DFT results

crystal  symmetry  system  functional  remark  result
diamond cubic Si  -  complex of a substitutional B dopant and interstitial Mn (B_Si–Mn_i), charge 0, spin 2, about Cs symmetry, nucleus: Si with 4 Si at 2.36 to 2.41 Å and 1 Mn at 2.76 Å, 2.76 Å from the atom with the most spin  DD-PBE0 on HSE06 geometries  -  ∫(ρ↑ − ρ↓) dV over the atom's Voronoi cell 0.038 electrons
monoclinic HfO2  P21/c  B dopant on a Hf site (B_Hf), charge 0, spin 1/2, about C1 symmetry, nucleus: Hf with 7 O at 2.03 to 2.20 Å, 2.18 Å from the atom with the most spin  HSE06  -  ∫(ρ↑ − ρ↓) dV over the atom's Voronoi cell -0.014 electrons; s-orbital spin population in the atom's PAW sphere -0.001 electrons; spin-up minus spin-down p occupation in the atom's PAW sphere -0.001 electrons; d-orbital spin population in the atom's PAW sphere -0.013 electrons
β-Si3N4  P63/m  Si-on-N antisite defect (Si_N), charge 0, spin 1/2, on the N site with 3 Si at a mean 1.73 Å, about C3h symmetry, nucleus: Si with 3 Si at 2.12 Å, part of the defect and with the most spin  HSE06  this charge is never the stable one  ∫(ρ↑ − ρ↓) dV over the atom's Voronoi cell 0.564 electrons; s-orbital spin population in the atom's PAW sphere 0.013 electrons; spin-up minus spin-down p occupation in the atom's PAW sphere 0.245 electrons; d-orbital spin population in the atom's PAW sphere -0.003 electrons
4H-SiC  -  complex of a B dopant on a C site and a N dopant on a C site (B_C–N_C), 4H polytype, charge +1, spin 1/2, on the hexagonal site of C and the quasi-cubic site of C, about C1 symmetry, nucleus: Si with 3 C at 1.87 to 1.91 Å and 1 B at 1.98 Å, 1.98 Å from the atom with the most spin  r2SCAN on HSE06 geometries  -  ∫(ρ↑ − ρ↓) dV over the atom's Voronoi cell 0.042 electrons